First-principles data

Calculations on ZnMoO₄ (zinc molybdate) in C2/m with r2SCAN yield a high-frequency dielectric constant of 3.76, an ionic dielectric constant of 5.90, a refr. index of 1.94, a double refraction of 0.078, a R (below E_g) of 0.102 and an electronic contribution to the polarizability of 9.19 Å³ per formula unit.
Calculations on LaMn₃Rh₄O₁₂ in Im3̄ with r²SCAN+U (remark: has imaginary modes) yield a largest imaginary phonon frequency of -84 cm^-1, a maximum phonon wavenumber of 670 cm^-1 and a frequency of the uppermost LO branch as q → 0 of 670 cm^-1.
With r2SCAN, we obtain for Zr₂RuPdSb₂ in I4̄2d (remark: signs depend on the cell's orientation) a piezo coefficient d14 of 5.2 pC/N and a piezo coefficient d36 of 7.3 pC/N.
With r2SCAN, we obtain for Rh₂ZnIn in P4/mmm a TCR at 300 K of 0.36 % per K, an electrical resistivity at 77 K of 0.64 micro-ohm cm, a 300 K resistivity of a 8 nm line along the most conductive of the three axes of 21 micro-ohm cm, an electronic mean free path λ at T = 300 K weighted by contribution to the current of 38 nm, a Drude relaxation time at 300 K of 43 fs and an electronic thermal conductivity κ_e at 300 K estimated using the Wiedemann-Franz law of 190 W m⁻¹ K⁻¹.